Fe3Co4Ge (P4/mmm) (under 8 GPa) was studied in HLE17, where its net spin moment equals 1.89 μ_B/atom.
Within DFT-PBEsol, SrEuIr4Ge4 (Cmmm) is found to have a net spin moment of 0.69 μ_B/atom.
Within HISS, CePdAs (P63/mmc) is found to have a net spin moment of 0.34 μ_B/atom.
Within r2SCAN+rVV10, VTi2Se4Te2 (C2/m) is found to have a net spin moment of 0.17 μ_B/atom.